Simulation summary

PET-OMat-S (machine-learned potential) gives neutral Zn on the Ni site in L10 ZnNi (32-atom cell, Zn-rich) an energy of formation of 0.07 eV.

r2SCAN+rVV10 predicts that the neutral O vacancy (6-fold site) in Al$_{2}$LiNaO$_{4}$ [C2/m] (32-atom cell, from the pure elements) (remark: doubtful: it includes the strain energy of another functional's geometry) has an energy of formation of 7.52 eV.

SevenNet-0+D3(BJ) (machine-learned potential) predicts that neutral As on the Sb site in AlIn$_{2}$As$_{2}$Sb [P3m1] (24-atom cell, from the pure elements) has an energy of formation of -0.47 eV.

r²SCAN gives neutral H in an interstitial position in Al$_{3}$InSc$_{4}$N$_{8}$ [C2/m] (48-atom cell, from the pure elements) an energy of formation of 1.78 eV.

AM05 predicts that neutral Al on the Ga site (site 4 of 4) in AlGa$_{3}$Sb$_{4}$ [Cm] (32-atom cell, from the pure elements) (remark: doubtful: it includes the strain energy of another functional's geometry) has an energy of formation of 0.11 eV.

r²SCAN predicts that neutral B in an interstitial position in TiHf$_{2}$CN$_{2}$ [Imm2] (30-atom cell, from the pure elements) (remark: doubtful: it includes the strain energy of another functional's geometry) has an energy of formation of 4.11 eV.

PBEsol gives neutral H in an interstitial position in SnS$_{2}$ [Fd$\bar{3}$m] (24-atom cell, S-rich) an energy of formation of 0.46 eV.

PBEsol predicts that neutral Ga on the P site in Ga$_{5}$P$_{2}$As$_{3}$ [Cm] (30-atom cell, from the pure elements) (remark: doubtful: it relaxed to a cell whose proportions differ from the given one's by over 8%) has an energy of formation of 2.12 eV.

r2SCAN+D3(BJ)-ATM predicts that a neutral Nb vacancy in TaNbS2Te2 [P-6m2] (24-atom cell, from the pure elements) has an energy of formation of 2.00 eV.

MACE-MPA-0 (machine-learned potential) gives the neutral Sb self-interstitial in Ni$_{3}$Zr$_{3}$Sb$_{4}$ [I$\bar{4}$3d] (40-atom cell, from the pure elements) an energy of formation of 3.83 eV.

rSCAN predicts that neutral Li on the Mg site in MgLi$_{2}$ [Cmcm] (36-atom cell, Li-rich) (remark: doubtful: it includes the strain energy of another functional's geometry) has an energy of formation of -0.02 eV.

PBE predicts that the neutral Hf vacancy (next to 4 N) in Hf$_{4}$CN$_{2}$ [Cmme] (28-atom cell, from the pure elements) (remark: doubtful: it includes the strain energy of another functional's geometry) has an energy of formation of 2.32 eV.

PBE predicts that the neutral Zr vacancy (6-fold site) in Hf$_{3}$Zr$_{3}$N$_{8}$ [Imm2] (28-atom cell, from the pure elements) has an energy of formation of 10.86 eV.

PBEsol gives the neutral Nb self-interstitial in Nb$_{2}$Ta$_{2}$Sr$_{2}$Ba$_{3}$O$_{15}$ [P3m1] (24-atom cell, from the pure elements) (remark: doubtful) an energy of formation of 1.73 eV.

MACE-MPA-0+D3(BJ) (machine-learned potential) predicts that the neutral O vacancy (next to 1 O, 2 Si and 1 Sn) in SnSi$_{3}$O$_{8}$ [Cmmm] (24-atom cell, from the pure elements) has an energy of formation of 4.31 eV.

PBEsol predicts that neutral B in an interstitial position in MoW$_{2}$N$_{3}$ [P$\bar{6}$m2] (under +2% of biaxial strain in the (0001) plane, 24-atom cell, from the pure elements) has an energy of formation of 1.30 eV.

r2SCAN+rVV10 gives the neutral In vacancy (site 6 of 6) in AlIn$_{6}$P$_{2}$As$_{5}$ [P1] (28-atom cell, from the pure elements) (remark: doubtful: it includes the strain energy of another functional's geometry) an energy of formation of 3.92 eV.

PBE predicts that a neutral O vacancy (2-fold site) in Ag2O3 [Fdd2] (30-atom cell, Ag-rich) has an energy of formation of 0.28 eV.

PBEsol gives neutral Zn on the Mg site in ZnMgSi$_{2}$O$_{6}$ [R3] (40-atom cell, from the pure elements) an energy of formation of 2.96 eV.

SevenNet-0 (machine-learned potential) predicts that a neutral N interstitial in MnS [I-4m2] (32-atom cell, Mn-rich) (remark: doubtful) has an energy of formation of 0.68 eV.

SevenNet-0 (machine-learned potential) predicts that neutral O in an interstitial position in CuAu$_{7}$ [C2/m] (24-atom cell, Au-rich) has an energy of formation of -0.07 eV.

rev-vdW-DF2 gives a neutral Sc vacancy in Sc2Ge2Te5 [P-3m1] (36-atom cell, from the pure elements) an energy of formation of 4.25 eV.

MACE-MPA-0 (machine-learned potential) gives neutral Pt on the Si site (next to 4 Hf, 3 Pt and 3 Si) in PtHfSi$_{2}$ [Pmn2$_{1}$] (32-atom cell, from the pure elements) an energy of formation of -1.36 eV.

TPSS gives a neutral In-on-Al antisite in InAl2Sb3 [I-4m2] (30-atom cell, from the pure elements) (remark: doubtful: it includes the strain energy of another functional's geometry) an energy of formation of 0.18 eV.